Simulation summary

fluorite silicon(IV) oxide was studied in LDA, where its energy relative to the P1 phase equals 1004 meV/atom.